First-principles data

With r²SCAN, we obtain for an orthorhombic C1 N1 Ti2(001) slab (space group Pmmn, no. 59) (12.0 Å thick layer) an average DOS within approximately ±0.2 eV of the Fermi level of 0.279 states/eV per atom. Calculations on a CrB-type tantalum monoboride(001) slab (6.3 Å thick layer) with GGA-PBEsol yield an average DOS within approximately ±0.2 eV of the Fermi level of 0.365 states/eV per atom. Calculations on a slab model of the (010) surface of Mo1 Si4 W1 (approximately 8 Å in thickness, {001}-oriented with respect to the parent tetragonal axes) with r²SCAN yield a calculated energy band gap of 0.0 eV. With GGA-PBEsol, we obtain for a 2D sheet of Mo1 Se3 Te1 W1 an ionization energy of 5.1 eV.